Computed values

gas-phase protolysis Ti(CH3)2Cp2 + HCl → Ti(CH3)2CpCl + CpH
functional: transition-state theory with Eckart tunneling on ωB97M-V//ωB97X-D3(BJ)
remark: this method missed its lab check on rates; a lower saddle may exist
log10 of the fraction of collisions leading to reaction at 100 °C (high-pressure limit): -23.4
log10 of the fraction of collisions leading to reaction at 200 °C (high-pressure limit): -19.3
log10 of the fraction of collisions leading to reaction at 300 °C (high-pressure limit): -16.6
log10 of the fraction of collisions leading to reaction at 400 °C (high-pressure limit): -14.7

Rh(Me-amd)(CO)2 + PH3 → RhH(Me-amd)(PH2)(CO)2 (oxidative addition, gas phase), Me-amd: N,N'-dimethylacetamidinate
functional: transition-state theory with Eckart tunneling on ωB97M-V//ωB97X-D3(BJ)
remark: this method missed its lab check on rates; may be far slower at low pressure
log10 of the fraction of collisions leading to reaction at 100 °C (high-pressure limit): -13.7
log10 of the fraction of collisions leading to reaction at 200 °C (high-pressure limit): -11.7
log10 of the fraction of collisions leading to reaction at 300 °C (high-pressure limit): -10.4
log10 of the fraction of collisions leading to reaction at 400 °C (high-pressure limit): -9.5

the gas-phase abstraction Ru(cod)(CO)3 + Cl → Ru(cyclo[CH2CH2CHCHCH2CHCHCH])(CO)3 + HCl, cod: 1,5-cyclooctadiene
functional: transition-state theory with Eckart tunneling on ωB97M-V//ωB97X-D3(BJ)
remark: not checked against measurements; in ωB97M-V at 300 °C it's limited by collisions, so only an upper bound; overstated, as the saddle lies below the reactants
log10 of the fraction of collisions leading to reaction at 100 °C (high-pressure limit): 0.0
log10 of the fraction of collisions leading to reaction at 200 °C (high-pressure limit): 0.0
log10 of the fraction of collisions leading to reaction at 300 °C (high-pressure limit): 0.0
log10 of the fraction of collisions leading to reaction at 400 °C (high-pressure limit): 0.0

gas-phase ligand exchange between Sn(CH3)4 and SiH2Cl2 to form Sn(CH3)3Cl and SiH2ClCH3
functional: transition-state theory with Eckart tunneling on ωB97M-V//ωB97X-D3(BJ)
remark: not checked against measurements; part of the path wasn't followed, so the barrier may be higher
log10 of the fraction of collisions leading to reaction at 100 °C (high-pressure limit): -26.6
log10 of the fraction of collisions leading to reaction at 200 °C (high-pressure limit): -22.2
log10 of the fraction of collisions leading to reaction at 300 °C (high-pressure limit): -19.2
log10 of the fraction of collisions leading to reaction at 400 °C (high-pressure limit): -17.2

gas-phase abstraction Rh(EtCp)(chd) + F → Rh(cyclo[C(CHCH3)CHCHCHCH])(chd) + HF, chd: 1,3-cyclohexadiene
functional: transition-state theory with Eckart tunneling on ωB97M-V//ωB97X-D3(BJ)
remark: not checked against measurements; in ωB97M-V at 300 °C it's limited by collisions, so only an upper bound; overstated, as the saddle lies below the reactants
log10 of the fraction of collisions leading to reaction at 100 °C (high-pressure limit): 0.0
log10 of the fraction of collisions leading to reaction at 200 °C (high-pressure limit): 0.0
log10 of the fraction of collisions leading to reaction at 300 °C (high-pressure limit): 0.0
log10 of the fraction of collisions leading to reaction at 400 °C (high-pressure limit): 0.0

gas-phase reaction SiHF3 + H2 → SiH2F2 + HF
functional: transition-state theory with Eckart tunneling on ωB97M-V//ωB97X-D3(BJ)
remark: this method missed its lab check on rates
log10 of the fraction of collisions leading to reaction at 100 °C (high-pressure limit): -38.2
log10 of the fraction of collisions leading to reaction at 200 °C (high-pressure limit): -30.8
log10 of the fraction of collisions leading to reaction at 300 °C (high-pressure limit): -25.9
log10 of the fraction of collisions leading to reaction at 400 °C (high-pressure limit): -22.4

the gas-phase silylation SnCl4 + Si2Cl6 → Sn(SiCl3)Cl3 + SiCl4
functional: transition-state theory with Eckart tunneling on ωB97M-V//ωB97X-D3(BJ)
remark: not checked against measurements
log10 of the fraction of collisions leading to reaction at 100 °C (high-pressure limit): -42.7
log10 of the fraction of collisions leading to reaction at 200 °C (high-pressure limit): -34.9
log10 of the fraction of collisions leading to reaction at 300 °C (high-pressure limit): -29.8
log10 of the fraction of collisions leading to reaction at 400 °C (high-pressure limit): -26.2